Simulation summary

Crystal; Space group; Functional; Density of electronic states g(E) within roughly 0.4 eV on either side of the Fermi level [states/eV per atom]
AuCu2Sn; Amm2; DFT (r2SCAN); 0.265